First-principles data

At the DFT (LDA) level, TaNbCN (Cm) (remark: doubtful: it includes the strain energy of another functional's geometry) shows a formation energy from the elements of -0.92 eV per atom.

At the hybrid DFT (HSE06) level, a 2D sheet of rhombohedral WS2 (1-layer) shows a calculated E_g (direct) of 2.434 eV. Experimentally, bulk WS2 (3R, R3m) has a smallest direct gap of 2.06 eV (77 K, A exciton transition energy, exciton binding not added).

At the DFT-PBEsol level, an orthorhombic Zr2CSi(010) slab (No. 26) (10.1 Å slab) shows an average nearest-neighbor distance of 2.329 Å, a z_max − z_min of the slab's atomic positions of 8.843 Å and a smallest interatomic separation of 2.151 Å.

At the optB88-vdW level, Ti2Rh5Cu2Al5 (P4mm) shows a near-Fermi-level density of states (DOS, window half-width ≈ 0.4 eV) of 0.505 states/eV per atom and a spin polarization P close to the Fermi level of 1.82 %.

According to MACE-MPA-0 (machine-learned potential), monoclinic In4N3Br3 (No. 8) has a bulk modulus K of 33 GPa.

At the DFT (LDA) level, Al3InO6 (R3) shows a ρ of 5.234 g/cc, an average nearest-neighbor distance of 1.885 Å, a unit-cell parameter a of 4.927 Å, a lattice constant c of 13.21 Å, an avg. distance from In to its 6 NNs of 2.157 Å and an avg. distance from Al to its 6 NNs of 1.920 Å.

At the PET-OMat-S (machine-learned potential) level, rhombohedral CoAuIn2Al2 (No. 166) shows a wavenumber of the lowest-lying optical phonon at the Brillouin zone centre (negative if imaginary) of 77.61 cm^-1.

At the WC level, an orthorhombic VWGe2Si2(010) slab (No. 65) (16.1 Å slab) shows a WF of 4.42 eV.